Simulation summary

The reaction Al(CH3)3(g) → Al(CH3)2* + CH3* (dissociative adsorption; Al(CH3)2 goes to the Ga atom and CH3 to the As atom) at two top atoms that surface each other across a trough (bare Ga and bare As) on clean (110) surface of GaAs (surface cell area 1.35 nm²) was studied in r2SCAN+rVV10, where its bond distance of the new Al-Ga bond in the product state equals 2.45 Å and its bond distance of the new C-As bond in the product state equals 1.97 Å.